Within the study of a magnetic slab (r²SCAN), the copper manganese selenide CuMnSe2 in I-42d is found to have a theoretical band gap of the semiconducting spin channel at the surface of 1.61 eV.